MgZn5N4 (space group C2) by DFT (r2SCAN) -> heat of formation -0.13 eV/atom
20 nm of Si with 4×10²⁰ cm⁻³ P on 1×10¹⁸ cm⁻³ In, after 0.01 s at 1200 °C by VASP (LDA) -> distance the dopant is driven in 9.15 nm, R_sheet 227 Ω/sq, doping abruptness at the junction 1.17 nm/decade, active surface dopant concentration N_s 33.3 10¹⁹ cm⁻³
beta-K2SO4-type caesium tetrachlorozincate by DFT (r2SCAN) -> net spin moment 0.00 μB/atom
SnCuF6 (space group P-1, triclinic) by DFT (r2SCAN) -> heat of formation -2.38 eV/atom
Cu2LiI3 (space group Imm2, orthorhombic) by r²SCAN+rVV10 -> volume per atom 28.3 Å³/atom
Sn2AuNi (space group P-3m1, trigonal) by DFT (r2SCAN) -> net spin moment 0.00 μB/atom
H-Si-CH2-Si(O)-CH3 dimer structure at a strain of +1% by DFT (PBE) -> sum of the strain and steric energies 1.14 eV per dimer
lutetium monosilicide (space group Pnma, orthorhombic), (110) surface plane by DFT (PBE) -> workfunction 3.54 eV
La2BaO2F4 (space group P-3m1, trigonal) by r²SCAN+rVV10 -> net spin moment 0.00 μB/atom
Al2O3: α-Al2O3 with 1 N added and 3 O removed, in charge state +1, structure d544ec by our DFT code (PBEsol) -> energy referenced to the starting point 0.08 eV
Pd8P (space group P4/nmm), (100) surface by DFT (r2SCAN) -> workfunction 4.87 eV
Ba5Cd4Zn6O15 (space group Immm) by DFT (r2SCAN) -> net spin moment 0.00 μB/atom